| Formula | Symmetry | Case | Functional | Remark | Result |
|---|---|---|---|---|---|
| La4GeAsSe2 | P2/m | - | hybrid DFT (HSE06) | doubtful: it includes the strain energy of another functional's geometry | ΔEf -1.88 eV/atom |
| C7H6As2 | P2_1 | - | r2SCAN+D3(BJ) | - | me* 1.31 m_e |
| ordered GaTe0.25Se0.25S0.5 | P1 | - | SevenNet-0+D3(BJ) (machine-learned potential) | without LO-TO splitting | highest-frequency Γ mode without LO–TO splitting 293 cm^-1 |
| C18 F12 | C2/c | - | HSE06+D3 | doubtful: it relaxed to a cell whose proportions differ from the given one's by over 8% | calculated VBM–CBM gap 3.32 eV |
| lanthanum lutetium aluminum oxide (LaLuAl2O6) | P4/mmm | under 3 GPa pressure | vdW-DF2 | - | me* 0.67 m_e |
| C8H10N2O6 | P1 | - | G0W0+BSE | - | electron–hole binding energy of the lowest direct excitonic state 2.718 eV; refractive index at λ = 589 nm from the Bethe–Salpeter equation 1.595 |
| PbOsF6 | R-3 | - | HISS | - | atomic volume 13.6 Å3/atom |
| Co2Ni2Cu3 intermetallic | Imm2 | - | PET-OMat-S (machine-learned potential) | - | atomic volume 11.2 Å3/atom |
| Li8Cu intermetallic | I4/mmm | +2% equibiaxial strain in (100) | DFT-PBEsol | - | atomic volume 17.8 Å3/atom |
| RuPt2AgAl4 | R-3m | - | MACE-MPA-0 (machine-learned potential) | - | compression modulus 169 GPa |
| orthorhombic ZnGeN2 | Pna21 | +2% uniaxial strain along [001], other dimensions held | PBEsol+D3(BJ) | - | me* 0.17 m_e |
| WP2 | Cmc21 | +6.75% shear strain between [001] and [100] | DFT (r2SCAN) | - | electronic DOS in a window of about ±0.2 eV centered on the Fermi energy 0.168 states/eV per atom; ΔE vs. the undeformed cell 34.37 meV atom⁻¹; shearing stress 10.87 GPa |
| Mo3Ru3Ga2 intermetallic | R3m | +2% equibiaxial strain in (0001) | optB86b-vdW | - | electronic DOS in a window of about ±0.2 eV centered on the Fermi energy 0.477 states/eV per atom |
| ordered Sr0.5Ca0.5Y2O4 | F-43m | - | DFT-PBEsol | - | atomic volume 16.0 Å3/atom |
| ordered Cd0.8Zn0.2O | R3m | under 8 GPa pressure | DFT (r2SCAN) | - | atomic volume 14.5 Å3/atom |
| cadmium oxide (CdO) | Fm-3m | +2% equibiaxial strain in (110) | hybrid DFT (HSE06) | - | ΔE vs. the undeformed cell 6.987 meV atom⁻¹; average in-plane stress (σxx + σyy)/2 (tensile > 0) 4.256 GPa |